Computed values

rhombohedral Mg3Cu8In in R3m, #160
functional: r²SCAN
number of 3d electrons per copper atom in filled states: 9.8
centre of gravity of the occupied Cu 3d states with respect to the Fermi energy: -3.12 eV
number of 5s electrons per indium atom in filled states: 1.5
centre of gravity of the occupied In 5s states with respect to the Fermi energy: -5.89 eV
number of 5p electrons per indium atom in filled states: 3.1
centre of gravity of the occupied In 5p states with respect to the Fermi energy: -3.41 eV

orthorhombic NaCa2GaF8 in Cmmm, #65
functional: r²SCAN
number of 4s electrons per gallium atom in filled states: 0.4
normalized first moment of the occupied Ga 4s projected density of states about the VBM: -4.64 eV
number of 4p electrons per gallium atom in filled states: 0.5
normalized first moment of the occupied Ga 4p projected density of states about the VBM: -2.78 eV
number of 2p electrons per fluorine atom in filled states: 5.7
normalized first moment of the occupied F 2p projected density of states about the VBM: -1.07 eV

orthorhombic La2Pd2Sn in Immm, #71
functional: r²SCAN
number of 5d electrons per lanthanum atom in filled states: 2.1
centre of gravity of the occupied La 5d states with respect to the Fermi energy: -2.36 eV
number of 4f electrons per lanthanum atom in filled states: 0.2
centre of gravity of the occupied La 4f states with respect to the Fermi energy: -1.91 eV
number of 4d electrons per palladium atom in filled states: 9.3
centre of gravity of the occupied Pd 4d states with respect to the Fermi energy: -3.31 eV

tetragonal CaY4Rh5 in P4/mmm, #123
functional: r²SCAN
number of 4d electrons per yttrium atom in filled states: 2.0
centre of gravity of the occupied Y 4d states with respect to the Fermi energy: -2.44 eV
number of 4d electrons per rhodium atom in filled states: 8.5
centre of gravity of the occupied Rh 4d states with respect to the Fermi energy: -2.24 eV

BiMnO3 in Cc
functional: r²SCAN+U
number of 6s electrons per bismuth atom in filled states: 1.8
centre of gravity of the occupied Bi 6s states with respect to the Fermi energy: -9.75 eV
number of 6p electrons per bismuth atom in filled states: 1.3
centre of gravity of the occupied Bi 6p states with respect to the Fermi energy: -4.92 eV
number of 3d electrons per manganese atom in filled states: 4.9
centre of gravity of the occupied Mn 3d states with respect to the Fermi energy: -4.27 eV

hexagonal La6NiTe2 in P-62m, #189
functional: r²SCAN+rVV10
number of 5d electrons per lanthanum atom in filled states: 2.3
centre of gravity of the occupied La 5d states with respect to the Fermi energy: -1.60 eV
number of 4f electrons per lanthanum atom in filled states: 0.1
centre of gravity of the occupied La 4f states with respect to the Fermi energy: -1.31 eV
number of 3d electrons per nickel atom in filled states: 8.8
centre of gravity of the occupied Ni 3d states with respect to the Fermi energy: -2.01 eV

tetragonal CePd6Cd in P4/mmm, #123
functional: r²SCAN
number of 5d electrons per cerium atom in filled states: 2.5
centre of gravity of the occupied Ce 5d states with respect to the Fermi energy: -3.17 eV
number of 4f electrons per cerium atom in filled states: 1.0
centre of gravity of the occupied Ce 4f states with respect to the Fermi energy: -1.83 eV
number of 4d electrons per palladium atom in filled states: 9.3
centre of gravity of the occupied Pd 4d states with respect to the Fermi energy: -2.68 eV

Sr2Zn3SnGe4 in P-4m2
functional: r²SCAN
number of 3d electrons per zinc atom in filled states: 10
centre of gravity of the occupied Zn 3d states with respect to the Fermi energy: -7.79 eV
number of 5s electrons per tin atom in filled states: 1.5
centre of gravity of the occupied Sn 5s states with respect to the Fermi energy: -7.89 eV
number of 5p electrons per tin atom in filled states: 2.7
centre of gravity of the occupied Sn 5p states with respect to the Fermi energy: -4.50 eV

NbNiGa in P63/mmc
functional: r²SCAN
number of 4p electrons per gallium atom in filled states: 2.5
centre of gravity of the occupied Ga 4p states with respect to the Fermi energy: -3.25 eV

Li3Tm3ZrS8 in R-3m
functional: r²SCAN
number of 5d electrons per thulium atom in filled states: 1.8
number of 4d electrons per zirconium atom in filled states: 2.5
number of 3p electrons per sulfur atom in filled states: 4.8
normalized first moment of the occupied S 3p projected density of states about the VBM: -1.93 eV

triclinic C12H18FeO6Sn in P-1, #2
functional: r²SCAN+rVV10
number of 3d electrons per iron atom in filled states: 7.0
normalized first moment of the occupied Fe 3d projected density of states about the VBM: -2.01 eV
number of 5s electrons per tin atom in filled states: 1.2
normalized first moment of the occupied Sn 5s projected density of states about the VBM: -5.98 eV
number of 5p electrons per tin atom in filled states: 1.4
normalized first moment of the occupied Sn 5p projected density of states about the VBM: -3.83 eV

Zr3Rh2Cu in P4/mmm
functional: r²SCAN
number of 4d electrons per zirconium atom in filled states: 3.0
centre of gravity of the occupied Zr 4d states with respect to the Fermi energy: -2.63 eV
number of 4d electrons per rhodium atom in filled states: 8.3
centre of gravity of the occupied Rh 4d states with respect to the Fermi energy: -3.25 eV
number of 3d electrons per copper atom in filled states: 9.6
centre of gravity of the occupied Cu 3d states with respect to the Fermi energy: -3.30 eV